Calculated properties

Pd2CuAg4Au2 [C2/m, monoclinic] by r2SCAN+rVV10 -> formation energy from the elements -0.06 eV atom⁻¹
LaTe2 [I4/mmm] by DFT (PBE) -> formation energy from the elements -1.17 eV atom⁻¹
magnesium metastannate [Pnma, orthorhombic] by DFT (r2SCAN) -> formation energy from the elements -2.24 eV atom⁻¹
YNi2Si [Pnma, orthorhombic] by DFT (r2SCAN) -> formation energy from the elements -0.71 eV atom⁻¹
Cd(IO3)2 [Cmc21] by r2SCAN+rVV10 -> formation energy from the elements -0.61 eV atom⁻¹
UCoSb2 [P4/nmm, tetragonal] by DFT (r2SCAN) -> formation energy from the elements -0.45 eV atom⁻¹
BaAg2Al2 [I4/mmm, tetragonal] by DFT (PBE) -> formation energy from the elements -0.23 eV atom⁻¹
molybdenum trisulfide [P21/m, monoclinic] by r2SCAN+rVV10 -> formation energy from the elements -0.45 eV atom⁻¹; vs lab value: MoS3 (phase not stated): formation enthalpy = -61.2 kcal/mol (298 K)
RbSn2Cl5 [I4/mcm, tetragonal] by r2SCAN+rVV10 -> formation energy from the elements -1.53 eV atom⁻¹
Li6SnGe2O9 [C2/m, monoclinic] by DFT (r2SCAN) -> formation energy from the elements -2.10 eV atom⁻¹
LuYO2S [P3m1] by DFT (r2SCAN) -> formation energy from the elements -3.48 eV atom⁻¹
PaAuHg2 [Fm-3m, cubic] by DFT (r2SCAN) -> formation energy from the elements -0.09 eV atom⁻¹
Y3CNF2 [P21/m, monoclinic] by DFT (r2SCAN) -> formation energy from the elements -2.46 eV atom⁻¹
LaPt [P63/mmc, hexagonal] by DFT (PBE) -> formation energy from the elements -1.12 eV atom⁻¹; vs lab value: LaPt (Cmcm): formation enthalpy = -199 kJ/mol (298 K, high temperature calorimetry)
CeCo2Ge2 [I4/mmm, tetragonal] by DFT (r2SCAN) -> formation energy from the elements -0.54 eV atom⁻¹
Ba4Al2Hf2O11 [P63/mmc] by DFT (r2SCAN) -> formation energy from the elements -3.41 eV atom⁻¹